DFT results

formula & symmetry & system & theory & remark & result \\
\hline
amorphous indium gallium oxide with an atomic In:Ga ratio of 1:2 & - & O atom (bonded to 2 In and 1 Ga; 2.91 Å from the defect) at an O vacancy (charge 0; the missing O was bonded to 2 In and 1 Ga; nearest metals Ga at 1.5 Å, In at 1.8 Å, In at 2.3 Å, Ga at 3.4 Å and Ga at 3.4 Å) & r2SCAN & such values missed their lab check; a learned potential made the glass & C_Q(¹⁷O) 5.81 MHz; quadrupole asymmetry parameter η 0.32 \\
α-cristobalite SiO$_2$(101) slab with 4.9 single Si–OH groups per square nanometer of surface & - & reaction O-BBr2* + H2O → O-BBr(OH)* + HBr (co-reactant's ligand exchange; following O-H* + BBr3 → O-BBr2* + HBr; the grafted B is bonded to one O of the surface), cell area 1.63 nm² & r2SCAN+rVV10 & - & calculated thin-slab band gap including surface states before the reaction 5.86 eV; calculated E$_{LUMO}$ − E$_{HOMO}$ of the thin slab in the TS configuration (surface states counted) 5.23 eV; calculated thin-slab E$_g$ including surface states after reaction and desorption of any gaseous byproduct 6.36 eV \\
a-InGaZnO (In:Ga:Zn = 1:1:2) & - & Ga atom (with a share of the trapped electrons; neighbours O at 1.82, 1.87 and 1.91 Å; nearest metal Ga at 2.54 Å; 1.75 Å from the defect) at an O vacancy (charge 0; the missing O was bonded to 2 Ga and 1 Zn; nearest metals Ga at 1.5 Å, Ga at 1.7 Å, Zn at 2.0 Å, Zn at 3.5 Å and Ga at 3.6 Å) & LAK on r2SCAN geometries & such values missed their lab check; a learned potential made the glass; the sign means little, as η is near 1 & ⁷¹Ga C_Q 9.0 MHz; quadrupole asymmetry parameter η 0.96 \\
amorphous In-Zn oxide (In:Zn = 2:1) & - & In atom (bonded to 5 O; 2.53 Å from the defect) at an O vacancy with one H 3.8 Å away (charge -1; as H on metal; the missing O was bonded to 3 In and 1 Zn; the metals nearest to the vacant site are Zn at 1.8 Å, In at 1.8 Å, In at 2.2 Å, Zn at 2.9 Å and In at 3.2 Å) & r2SCAN & such values missed their lab check, which had only other elements; a learned potential made the glass; it may ionize in a larger cell; metals trap two of the electrons, and in HSE06 such forms are almost never as stable as charge +1; the sign means little, as η is near 1 & ¹¹⁵In quadrupolar coupling constant C_Q 69 MHz; quadrupole asymmetry parameter η 0.94 \\
cubic CdTe & F$\bar{4}$3m, #216 & interstitial Na at the Te core of the Frank partial of interstitial type, b = 1/3⟨111⟩, line direction ⟨110⟩, stacking fault on (111), lowest-energy core structure found, one defect per 18.5 Å of dislocation line & r2SCAN & - & distance between sodium and its closest atom in the bulk, charge +1 3.07 Å; Löwdin charge of Na in the bulk, charge state +1 0.57 e \\
F-43m phase of BP with Ge-for-B substitution at 3.12% of the B positions (doping level 1.3×10²¹ cm⁻³) & - & neutral dopants on a regular lattice, r2SCAN cell of the dopant-free crystal, SOC off & TASK on r2SCAN geometries & not checked against measurements & ratio of free-electron concentration to dopant concentration 1 \\
4H-SiC & - & palladium substituting for silicon ($\mathrm{Pd_{Si}}$), 4H polytype, charge -2, spin 1, on the hexagonal site of Si, about C3v symmetry, nucleus: C with 3 Si at 1.81 to 1.83 Å and 1 Pd at 2.09 Å, 2.09 Å from the atom with the most spin, mean of 3 alike & HSE06 & the ground state is unsure & smallest-magnitude principal component of the carbon-13 HFC tensor 7.23 MHz; principal ¹³C hyperfine coupling constant of intermediate magnitude 10.1 MHz; largest-magnitude principal value of the ¹³C hyperfine tensor 38.7 MHz; core spin-polarisation contribution to the ¹³C Fermi contact term -12.5 MHz \\
a-InGaZnO (In:Ga:Zn = 3:1:1) & - & In atom (bonded to 5 O; to 6 O without the defect; 2.87 Å from the defect) at interstitial H (charge -1; as a hydroxyl; nearest metals Zn at 2.4 Å, Zn at 2.7 Å, In at 2.7 Å, In at 2.9 Å and In at 2.9 Å) & r2SCAN & such values missed their lab check, which had only other elements; a learned potential made the glass; metals trap two of the electrons, and in HSE06 such forms are almost never as stable as charge +1; includes a lasting rearrangement of the glass & ¹¹⁵In quadrupolar coupling constant C_Q 280 MHz; quadrupole asymmetry parameter η 0.88 \\